Computed values

Task: estimate the PBE+D3(BJ) result for TaVSe5 (space group Pm) (+2% biaxial strain in the (001) plane).
Answer: longest center-to-vertex distance in the V coordination polyhedron 2.349 Å and out-of-plane strain ε⊥ for the (001) orientation -0.487 %

Q: What does r²SCAN give for TaVO5 (space group P21/m) (at 6 GPa)?
A: The longest center-to-vertex distance in the V coordination polyhedron is 1.980 Å and the relative change in volume ΔV/V0 is -3.246 %.

Task: estimate the PBE result for WVO4 (tungsten vanadium oxide) (space group P2/m) (+0.75% strain applied along the [001] axis).
Answer: longest center-to-vertex distance in the V coordination polyhedron 2.004 Å and average Poisson strain -0.276 %

Task: estimate the PBEsol result for Ta3VO10 (tantalum vanadium oxide) (space group Pm) (at a pressure of 10 GPa).
Answer: longest center-to-vertex distance in the V coordination polyhedron 2.003 Å and relative change in volume ΔV/V0 -4.432 %

Task: estimate the PBEsol result for Cs4V2S5 (cesium vanadium sulfide) (space group Cm) ((010) biaxial strain, ε = -2.4%).
Answer: longest center-to-vertex distance in the V coordination polyhedron 2.167 Å and out-of-plane strain ε⊥ for the (010) orientation 1.579 %

Task: estimate the PBEsol result for HfV3O8 (hafnium vanadium oxide) (space group Pmmm) ((001) biaxial strain, ε = +1.5%).
Answer: longest center-to-vertex distance in the V coordination polyhedron 2.020 Å and out-of-plane strain ε⊥ for the (001) orientation -0.671 %

Task: estimate the PBEsol result for VSnS4 (space group Cmmm).
Answer: longest center-to-vertex distance in the V coordination polyhedron 2.355 Å

Q: What does PBE give for Te2V2O9 (space group Fdd2) (+2% biaxial strain in the (001) plane)?
A: The longest center-to-vertex distance in the V coordination polyhedron is 2.104 Å and the out-of-plane strain ε⊥ for the (001) orientation is -0.728 %.

Task: estimate the PBEsol result for TiVO4 (titanium vanadium oxide) (space group Cmmm) (+1% strain applied along the [001] axis).
Answer: longest center-to-vertex distance in the V coordination polyhedron 1.930 Å and average Poisson strain -0.324 %

Q: What does PBE+D3(BJ) give for CrVS4 (chromium vanadium sulfide) (space group P2/m) ((001) biaxial strain, ε = +2%)?
A: The longest center-to-vertex distance in the V coordination polyhedron is 2.352 Å and the out-of-plane strain ε⊥ for the (001) orientation is -2.302 %.

Q: What does PBEsol give for the Mg-Sc-V-Cd compound MgSc2V2Cd (space group Cmmm) ((001) biaxial strain, ε = +0.8%)?
A: The longest center-to-vertex distance in the V coordination polyhedron is 2.880 Å and the out-of-plane strain ε⊥ for the (001) orientation is -0.963 %.

Task: estimate the PBEsol result for Li2VSe2 (lithium vanadium selenide) (space group Fmm2) ((001) biaxial strain, ε = -1%).
Answer: longest center-to-vertex distance in the V coordination polyhedron 2.498 Å and out-of-plane strain ε⊥ for the (001) orientation 0.860 %

Q: What does r²SCAN give for Hf2VPtSi4 (hafnium vanadium platinum silicide) (space group Pm) (+1% strain applied along the [100] axis)?
A: The longest center-to-vertex distance in the V coordination polyhedron is 3.140 Å and the average Poisson strain is -0.343 %.

Q: What does r²SCAN give for Nb3VO8 (niobium vanadium oxide) (space group Cmmm) (-1.2% strain applied along the [001] axis)?
A: The longest center-to-vertex distance in the V coordination polyhedron is 2.060 Å and the average Poisson strain is 0.381 %.

Q: What does PBEsol give for ScVSi2 (scandium vanadium silicide) (space group Pmc2_1) (+4.5% strain applied along the [001] axis)?
A: The longest center-to-vertex distance in the V coordination polyhedron is 2.793 Å and the average Poisson strain is -1.256 %.

Q: What does PBEsol give for Ti2TaVS8 (titanium tantalum vanadium sulfide) (space group Cmm2)?
A: The longest center-to-vertex distance in the V coordination polyhedron is 2.421 Å.

Q: What does PBE give for VRuO4 (vanadium ruthenium oxide) (space group Cmmm) (+2.4% strain applied along the [001] axis)?
A: The longest center-to-vertex distance in the V coordination polyhedron is 1.922 Å and the average Poisson strain is -0.761 %.

Q: What does PBEsol give for NbVO5 (niobium vanadium oxide) (space group Pnma) ((001) biaxial strain, ε = +2.4%)?
A: The longest center-to-vertex distance in the V coordination polyhedron is 1.761 Å and the out-of-plane strain ε⊥ for the (001) orientation is -2.904 %.

Q: What does r²SCAN give for Pt2Mo-type Ni2V (space group Immm) ((100) biaxial strain, ε = -1.5%)?
A: The longest center-to-vertex distance in the V coordination polyhedron is 2.546 Å and the out-of-plane strain ε⊥ for the (100) orientation is 1.594 %.

Q: What does PBE give for thortveitite-type O7V2Zn2 (at a pressure of 6 GPa)?
A: The longest center-to-vertex distance in the V coordination polyhedron is 1.757 Å and the relative change in volume ΔV/V0 is -8.400 %.

Task: estimate the PBEsol result for Magnéli phase O9V5 (space group P-1).
Answer: longest center-to-vertex distance in the V coordination polyhedron 2.124 Å

Q: What does PBEsol give for K2LiVS4 (potassium lithium vanadium sulfide) (space group Fddd) ((001) biaxial strain, ε = -1%)?
A: The longest center-to-vertex distance in the V coordination polyhedron is 2.147 Å and the out-of-plane strain ε⊥ for the (001) orientation is 0.693 %.

Task: estimate the PBE+D3(BJ) result for S6Se2Sn3V (space group P2/m) ((001) biaxial strain, ε = +0.8%).
Answer: longest center-to-vertex distance in the V coordination polyhedron 2.499 Å and out-of-plane strain ε⊥ for the (001) orientation -1.133 %

Q: What does PBE+D3(BJ) give for AsO5V (space group P-1) ((001) biaxial strain, ε = +2%)?
A: The longest center-to-vertex distance in the V coordination polyhedron is 1.562 Å and the out-of-plane strain ε⊥ for the (001) orientation is -0.082 %.

Task: estimate the PBE result for VO2 (vanadium oxide) (space group Pmc2_1) ((001) biaxial strain, ε = +4.5%) (remark: not the ground state).
Answer: longest center-to-vertex distance in the V coordination polyhedron 2.096 Å and out-of-plane strain ε⊥ for the (001) orientation -5.465 %

Q: What does PBEsol give for Rb2VPAs (space group Immm) (at 3 GPa)?
A: The longest center-to-vertex distance in the V coordination polyhedron is 2.404 Å and the relative change in volume ΔV/V0 is -8.838 %.

Q: What does PBEsol give for InCrV2O8 (indium chromium vanadium oxide) (space group C2/m) ((001) biaxial strain, ε = -3%)?
A: The longest center-to-vertex distance in the V coordination polyhedron is 1.762 Å and the out-of-plane strain ε⊥ for the (001) orientation is 2.464 %.

Task: estimate the PBE result for WTiV2O8 (tungsten titanium vanadium oxide) (space group P2/m) (at a pressure of 4 GPa).
Answer: longest center-to-vertex distance in the V coordination polyhedron 2.016 Å and relative change in volume ΔV/V0 -1.840 %

Q: What does PBEsol give for TiVMn2B2 (titanium vanadium manganese boride) (space group Fmm2)?
A: The longest center-to-vertex distance in the V coordination polyhedron is 2.797 Å.

Task: estimate the PBE result for V2TaNbO8 (vanadium tantalum niobium oxide) (space group Immm) (-0.8% strain applied along the [001] axis).
Answer: longest center-to-vertex distance in the V coordination polyhedron 2.018 Å and average Poisson strain 0.131 %

Q: What does PBE give for Ti2NbVO8 (titanium niobium vanadium oxide) (space group C2/m) (at a pressure of 3 GPa)?
A: The longest center-to-vertex distance in the V coordination polyhedron is 1.997 Å and the relative change in volume ΔV/V0 is -1.395 %.

Q: What does PBE give for TaNbV2N4 (tantalum niobium vanadium nitride) (space group Pm) (+0.75% strain applied along the [100] axis)?
A: The longest center-to-vertex distance in the V coordination polyhedron is 2.244 Å and the average Poisson strain is -0.167 %.